amorphous indium gallium zinc oxide with an atomic ratio of In:Ga:Zn = 2:2:1, O atom (bonded to 2 In and 1 Ga; 3.07 Å from the defect) at interstitial H (charge -1; as H on metal; nearest metals In at 1.8 Å, In at 1.9 Å, Ga at 2.7 Å, Ga at 3.2 Å and In at 3.4 Å) by HSE06 on r²SCAN geometries (remark: such values missed their lab check; a learned potential made the glass; usually not the lowest form at this charge) => ¹⁷O NMR quadrupolar coupling parameter C_Q 5.55 MHz
rutile TiO2 with 4 Si for Ti in 8 formula units, one quasi-random cell, stress-free, space group Cm, the ideal rutile cell's axes a ≤ b by PBEsol (remark: the same calculation in r2SCAN+rVV10 missed its lab check; the cell is polar, so this may be a frozen ferroelectric's response; undoped rutile TiO2 comes out much too soft) => a-axis soft-mode frequency 197 1/cm, soft-mode frequency along the b axis 197 1/cm, wavenumber of the soft transverse optical phonon polarised along c 213 1/cm, Δε_soft/ε_ion along a 0.22, proportion of the ionic dielectric response along b arising from the soft phonon 0.22, ratio of the soft-mode dielectric strength to the ionic permittivity along c 0.10
amorphous InGaZnO4 with 6.9 OH groups/nm², surface Ga atom (bonded to 3 O, and to C of the adsorbate; 2.0 Å below the adsorbate-free surface's top heavy atom) beside reacted AlEt3 (split into C4H10Al (on O) and C2H5 (on Ga)), coverage 0.86 per nm² by HSE06 ΔSCF on r²SCAN+rVV10 geometries (remark: its lab check passed, but had no case like this; one small patch, and a learned potential made the glass; the surface is metastable, as it has a lower form; its calibration, in a metal, may not carry over; other products may be lower) => Ga 2p3/2 BE (vs. E_vac of the adsorbate-free surface, one-point calibration to experiment) 1121.70 eV
OH-terminated α-cristobalite SiO2(101) with 4.9 single Si-OH groups per nm², band of the rock of CH3 bonded to Si (the lower in wavenumber of 2 such; one mode per cell) at the reacting site after the step O-H* + SiMe2(NMe2)2 → O-SiMe2(NMe2)* + HNMe2, 1.6 nm² cell by rev-vdW-DF2 (remark: not checked against measurements; the product may have lower forms) => IR band intensity per simulation cell (electric field along the surface normal) 1.2 km/mol
gas-phase dissociation TaF5(NH3)⁺ (in loosely held pieces) → TaF4(NH3) + F⁺ by ωB97M-V//ωB97X-D3(BJ) (remark: not checked against measurements) => D(0 K) 12.99 eV
θ-Al2O3, O monovacancy, charge +1, spin 1/2, on the O site with 3 Al at a mean 1.83 Å, about Cs symmetry, nucleus: O with 4 Al at 1.84 to 1.99 Å, 4.19 Å from the atom with the most spin by r²SCAN on HSE06 geometries (remark: this charge is never the stable one; in a test radical the isotropic part was over 25% off the all-electron value) => isotropic hyperfine interaction with the oxygen-17 nucleus -24.3 MHz, ¹⁷O anisotropic HFCC A_aniso (A∥ = A_iso + 2A_aniso) -3.64 MHz
gas-phase reaction CF2 → CF + F by PBE0-D3(BJ) => bond dissociation enthalpy (BDE) at 298 K 509.7 kJ/mol, entropy of reaction, ΔS_rxn (T = 298 K, P = 1 bar) 131 J/(mol K)
C dangling bond (backed by three Si) with added NH2 near the interface of SiO2 on the polar faces of 4H-SiC, 0.9 Å into the 4H-SiC from interface 2, the C face, (000-1), of 4H-SiC against SiO2 by HISS (remark: one site in one model; shallow levels aren't counted; a lower structure may be missing) => most stable defect charge state at the valence-band edge of 4H-SiC 1 e, stable defect charge in the n-type limit (EF = E_CBM) of 4H-SiC 0.00 e
4H-SiC, Cr-on-C substitution, on the 2a site with 4 Si neighbours at a mean 1.89 Å by r²SCAN with HSE06 band edges (remark: less sure for a partly filled d or f shell; a charge may not be stable; an unsure finite-size correction; the host's gap may be too narrow; this method missed its lab check) => (3+/2+) defect level above the top of the valence band 0.28 eV, (3+/2+) defect level below the bottom of the conduction band 2.86 eV
Cl⁻ coordination to aqueous [InCl4(H2O)2]⁻ that releases H2O and forms [InCl5(H2O)]²⁻ by LC-ωPBE-D3(BJ)/SMD//B3LYP-D4 with no outer waters (remark: the same calculation in ωB97M-V/SMD missed its lab check; the method's mean absolute error on like measurements is 8.8 log units) => log10 K_assoc at T = 25 °C 2.3
out-diffusion of fluorine at the C54-TiSi2(111) surface with Si termination, axes a < b < c, 1.5 F atoms/nm², from its most stable site up to 2.15 Å deep to that on the surface by rev-vdW-DF2 + harmonic transition-state theory (remark: not checked against measurements; the clean surface is partly reconstructed; almost no barrier, so only a formal rate) => lg(k/s⁻¹) at 200 °C 12.6, lg(k/s⁻¹) at 300 °C 12.7, lg(k/s⁻¹) at 400 °C 12.7
amorphous gallium-zinc oxide (1:1 Ga:Zn), Ga atom (neighbours O at 1.87, 1.92, 1.99 and 2.21 Å; nearest metal Ga at 2.89 Å; 1.8 Å from the defect) with the most spin in its sphere at an O vacancy (charge +1; the missing O was bonded to 2 Ga and 1 Zn; nearest metals Ga at 1.8 Å, Zn at 2.0 Å, Ga at 2.7 Å, Ga at 3.5 Å and Ga at 3.6 Å) by LAK on r²SCAN geometries (remark: a learned potential made the glass; this form is never the stable one in HSE06) => local s spin magnetization inside the PAW sphere 0.138 electrons, p-orbital spin population in the atom's PAW sphere 0.111 electrons, d contribution to the atomic spin moment inside the PAW sphere 0.001 electrons
beta-Si3N4 (space group P63/m), interstitial Rh, net spin 1 μB at charge +2 and 2 μB at charge +1 by r²SCAN (remark: such barriers missed their lab check, and real ones can be far lower) => classical barrier for hole capture at charge state +1 (configuration-coordinate diagram) 0.17 eV
the aqueous equilibrium [Ga(C6H5O7)(H2O)3] ⇌ [Ga(C6H5O7)(OH)(H2O)2]⁻ + H⁺, ligand, in any protonation state: citrate by PBE0-D3(BJ)/SMD//B3LYP-D4 with no outer waters and a literature proton hydration energy (remark: the same calculation in ωB97M-V/SMD missed its lab check; the method's mean absolute error on like measurements is 4.1 log units) => ionisation constant pKa at 25 °C 4.4
oxygen vacancy in amorphous In–Ga–Zn–O (In:Ga:Zn = 1:3:6) by HISS (remark: a learned potential made the glass; leaves out levels buried in the valence band; some of its traps are shallow in r2SCAN, and may ionise in a larger cell) => standard deviation across sites of the occupied Kohn–Sham defect state energy, in the 0 charge state 0.53 eV
thermal ALD of Mo on Mo(321) from Mo(CO)6, then NH3, doses: 10 Pa for 2 s then 100 Pa for 10 s, with 5 s purges by a mean-field microkinetic model on RPBE//rev-vdW-DF2 (worse than guessing on published processes) (remark: this model missed its lab check; every site acts as a step edge in the model; the model has no sink for the precursor's carbon, so any that stays limits growth; saturation is unsure, as dense layers rebuild the surface; self-limited growth, with solid Mo2C favoured; the precursor alone deposits more if its residues can form a compound; growth that counts as self-limited may still rise with the dose) => net growth per cycle (GPC) of Mo at 200 °C 19 atoms/nm²
a free-standing (111) film of 5 cation layers cut from polar orthorhombic (Pca21) ZrO2, polar axis c, with 2 × (F⁻ added on the positive face and O replaced by F on the negative face) per 46 Å² cell by r²SCAN+rVV10 (remark: not checked against measurements) => mean cation q_Bader (cation layer 1 from the +P face) 2.67 e, mean cation q_Bader (cation layer 2 from the +P face) 2.68 e, mean cation q_Bader (cation layer 3 from the +P face) 2.68 e, mean cation q_Bader (cation layer 4 from the +P face) 2.68 e, mean cation q_Bader (cation layer 5 from the +P face) 2.67 e
atomic P adsorbed on Ir(211) by optB88-vdW//rev-vdW-DF2 (remark: the same calculation in rev-vdW-DF2 missed its lab check) => formation energy ΔEf with respect to gaseous PH3 and H2 -2.61 eV
zinc-blende Ge0.5Si0.5, interstitial Mg, ordered model, charge +2 by HSE06 => isotropic on-site force constant of Mg 7.4 eV/Å²
Y single atom on suspended monolayer h-BN containing a four-atom vacancy cluster (N + 3 nearest neighbours) by r²SCAN+rVV10 (remark: not checked against measurements; leaving the opening costs more) => through-sheet diffusion barrier from where the atom lands 0.01 eV
aluminum antimonide (AlSb), B-on-Sb substitution, charge -2 by PBEsol (partly with r²SCAN force constants) + T-matrix (remark: not checked against measurements; the defect's scattering is probably a little low; a weak resonance can come from the cell's size) => phonon-scattering resonance frequency f_res 2.9 THz
the reaction SiHI* → SiI* + H* on Si-terminated TaSi2(10-12) by r²SCAN+rVV10//rev-vdW-DF2 (remark: not checked against measurements) => energy change of the surface reaction, each species adsorbed on its own -0.36 eV
thermal ALD of NiSi2 on its own Si-terminated (111) face with [NiCl2(tmeda)] in the first half-cycle and SiH3CH3 in the second, doses: 10 Pa for 2 s then 100 Pa for 10 s, with 5 s purges, tmeda: tetramethylethylenediamine by a mean-field microkinetic model on rev-vdW-DF2 (worse than guessing on published processes) (remark: this model missed its lab check; growth from the precursor alone may be false; the model has no sink for the precursor's carbon, so any that stays limits growth; some by-products' volatility is assumed; saturation is unsure, as dense layers rebuild the surface; self-limited growth, off the film's composition, with solid C favoured; not yet steady) => net growth per cycle (GPC) of Ni at 200 °C 0.20 atoms/nm², net growth per cycle (GPC) of Si at 200 °C 0.097 atoms/nm²
orthorhombic Pca2_1 HfO2 with La and Gd on 6.25% and 6.25% of the cation sites and compensating V_O on 3.12% of the O sites, stress-free, one quasi-random Hf28La2Gd2O62 cell, uniform polarization reversal with the polar and spacer layers swapping roles by r²SCAN+rVV10 (remark: this method missed its lab check; includes an atom's hop to another site; real films switch at far lower fields) => intrinsic Ec from the steepest slope of the path (forward) 13.1 MV/cm, ideal coercive field from the steepest point of the switching energy profile, backward 8.1 MV/cm